Calculated properties

1. aqueous reaction H3PO4 + Si(OH)3(OSi(OH)2(NHSiH3)) → SiH3(NH2) + Si(OH)2(OSi(OH)3)(OP(O)(OH)2), 1 molar in pure water, molecules treated as undissociated, explicit solvent omitted: DLPNO-CCSD(T)/CBS//B3LYP-D4 plus ωB97M-V/SMD solvation (remark: checked against only a few measurements) ΔG at 25 °C -38.4 kJ/mol
2. the aqueous reaction HF + SiF3(SiH2OH) → SiHF3 + SiH2F(OH), undissociated molecules at 1 mol/L in pure water, no explicit solvent: r²SCAN-D4/SMD//B3LYP-D4 (remark: checked against only a few measurements; the continuum hydrates HF too weakly) ΔG at 25 °C -159.0 kJ/mol
3. the aqueous reaction HBr + Ga(OH)2(OGa(OH)2(H2O))(H2O) → GaBr(OH)2(H2O) + Ga(OH)3(H2O), undissociated molecules at 1 mol/L in pure water, no explicit solvent: PBE0-D3(BJ)/SMD//B3LYP-D4 (remark: checked against only a few measurements) ΔG at 25 °C -34.6 kJ/mol
4. the aqueous reaction H2O2 + H16OSi10 (SMILES O[SiH]1[SiH]2[SiH2][SiH]3[SiH2][SiH]([SiH2]2)[SiH2][SiH]1[SiH2]3) → H2O + H16O2Si10 (SMILES O[Si]1(O)[SiH]2[SiH2][SiH]3[SiH2][SiH]([SiH2]2)[SiH2][SiH]1[SiH2]3), undissociated molecules at 1 mol/L in pure water, no explicit solvent: PBE0-D3(BJ)/SMD//B3LYP-D4 (remark: checked against only a few measurements) ΔG at 25 °C -424.9 kJ/mol